Computed values

Compound, Space group, Case, Theory, Remark, Result
"HfCp(NMe2)3 adsorbed on Si(111), with one CH3 on each top Si atom", -, "molecular adsorption, coverage 0.87 nm⁻²", ωB97M-V//r2SCAN+rVV10, not checked against measurements, adsorption energy (negative if bound) -0.67 eV
"amorphous SiO2 with 4.1 OH per nm², carrying the product of O-H* + Ru(EtCp)(dmpd) → O-Ru(EtCp)* + Hdmpd", -, "reaction Ru(EtCp)* + H2 → RuH* + EtCpH, cell footprint 1.45 nm²", rev-vdW-DF2//r2SCAN+rVV10, not checked against measurements; one patch of a glass that a learned potential made; the precursor's own reaction is doubtful; the reference surface isn't in its lowest form; the reference surface relaxed to a lower form; the saddle may be that of another motion; the slab has a lower form, activation barrier (from the adsorbed state) 1.35 eV; transition-state energy (relative to the separated reactants) 1.01 eV
LuRu, Pm-3m, "averaged over orientations, single crystal with fully diffuse surfaces", r2SCAN + a Boltzmann size-effect model, not checked against measurements; its bulk resistivity comes from a calculation that missed its lab check, square-wire resistivity at 295 K (5 nm wide) 22.1 μΩ cm; square-wire resistivity at 295 K (10 nm wide) 14.5 μΩ cm; square-wire resistivity at 295 K (20 nm wide) 10.6 μΩ cm; square-wire resistivity at 295 K (50 nm wide) 8.30 μΩ cm
amorphous In-Ga-Zn oxide (In:Ga:Zn = 5:1:3), -, "O atom (neighbours Ga at 1.84 Å (which has 4 O), Zn at 1.94 Å (4 O), In at 2.08 Å (5 O); 3.46 Å from the defect) at an O vacancy (charge +2; the missing O was bonded to 3 In and 1 Zn; nearest metals Zn at 2.1 Å, In at 2.5 Å, In at 2.8 Å, In at 2.9 Å and Zn at 3.2 Å), 1 eV broadening, energy scale calibrated to ZnO's measured peak", r2SCAN with half a core hole, not checked against measurements; a learned potential made the glass; includes a lasting rearrangement of the glass, peak cross-section of the O K-edge absorption (1st of 2 peaks) 1.27 Mb; peak cross-section of the O K-edge absorption (2nd of 2 peaks) 0.44 Mb
In-Ga-O in the amorphous phase (In:Ga at. ratio 1:5), -, "O atom (bonded to 3 Ga at 1.82 to 1.91 Å), quenched sample no. 2, free of defects", HSE06 on r2SCAN geometries, such values missed their lab check; a learned potential made the glass, quadrupole coupling C_Q of ¹⁷O 6.79 MHz
the gas-phase reaction Al(iPr-amd)(CH3)2 → Al(CH3CH(CH2)NC(CH3)NCH(CH3)CH3)(CH3) + CH4, -, "iPr-amd: N,N'-diisopropylacetamidinate", transition-state theory on ωB97M-V//PBE0-D3(BJ) with Lindemann falloff, this method missed its lab check on main-group rates, "log10 of the rate constant in s⁻¹ (300 °C, in 100 Pa of N2) -13.7"
an isolated pair of neutral Cu and Y atoms, -, lowest electronic state found, scalar-relativistic r2SCAN, -, energy of the next electron configuration found above the lowest (1 Å apart) 0.75 eV; energy of the next electron configuration found above the lowest (1.1 Å apart) 0.70 eV; energy of the next electron configuration found above the lowest (1.2 Å apart) 0.65 eV; energy of the next electron configuration found above the lowest (1.3 Å apart) 0.57 eV; energy of the next electron configuration found above the lowest (1.4 Å apart) 0.48 eV; energy of the next electron configuration found above the lowest (1.5 Å apart) 0.36 eV
Ca/Ta co-doped rocksalt AlN with 33.3% Ca and 16.7% Ta on the cation sites, -, "zero stress, one Al24Ca16Ta8N48 special quasirandom structure (SQS)", HSE06 on r2SCAN+rVV10 geometries, not checked against measurements, highest filled level relative to the wurtzite phase's (aligned at the anions) -0.37 eV; lowest empty level relative to the wurtzite phase's (aligned at the anions) -0.39 eV